Calculated properties

We ran DFT (r2SCAN) on the (10-11) surface of rhombohedral Au4In2Sb [R-3m, no. 166] (9.4 Å slab) and found that its density of states within about 0.2 eV of the Fermi level is 0.374 states/eV per atom.
When Ca6Pd2Ge [P-62m] is calculated with r2SCAN+SOC, the density of states within about 0.2 eV of the Fermi level is 0.593 states/eV per atom.
We ran DFT (LDA) on the (001) surface of triclinic VGa2Al8 [P-1, no. 2] (20.8 Å slab) and found that its density of states within about 0.2 eV of the Fermi level is 0.548 states/eV per atom.
When the (100) surface of tetragonal Mg2HfGa5 [I4/mmm, no. 139] (8.0 Å slab) is calculated with DFT-PBEsol, the density of states within about 0.2 eV of the Fermi level is 0.490 states/eV per atom.
We ran hybrid DFT (HSE06) on the (010) surface of monoclinic SrZnSn2 [P2_1/m, no. 11] (9.0 Å slab) (remark: doubtful) and found that its density of states within about 0.2 eV of the Fermi level is 0.265 states/eV per atom.
We ran DFT (LDA) on the (001) surface of cubic CdO (cadmium oxide) [Fm-3m, no. 225] (7.1 Å slab) and found that its density of states within about 0.2 eV of the Fermi level is 0.172 states/eV per atom.
When the (010) surface of monoclinic Sc3PTe [P2_1/m, no. 11] (7.8 Å slab) is calculated with HISS+SOC, the density of states within about 0.2 eV of the Fermi level is 0.484 states/eV per atom.
When the (010) surface of orthorhombic Ag3GaAl2 [Pmmn, no. 59] (17.5 Å slab) is calculated with DFT-PBEsol (remark: doubtful), the density of states within about 0.2 eV of the Fermi level is 0.245 states/eV per atom.
We ran DFT (r2SCAN) on the (010) surface of monoclinic PtSeTe [C2/m, no. 12] (6.0 Å slab) and found that its density of states within about 0.2 eV of the Fermi level is 0.551 states/eV per atom.
We ran DFT (r2SCAN) on the (101) surface of tetragonal Sc2Sb [P4/nmm, no. 129] (14.7 Å slab) and found that its density of states within about 0.2 eV of the Fermi level is 1.148 states/eV per atom.
When the (100) surface of tetragonal Ta2VSi2 [P4/mbm, no. 127] (12.9 Å slab) is calculated with DFT-PBEsol, the density of states within about 0.2 eV of the Fermi level is 0.672 states/eV per atom.
We ran DFT (r2SCAN) on the (100) surface of CoPt2Cu4 [Immm] (4.0 Å film) and found that its density of states within about 0.2 eV of the Fermi level is 0.478 states/eV per atom, its spin polarisation near the Fermi level is -34.54 % and its largest spin moment on one atom is 2.197 μB.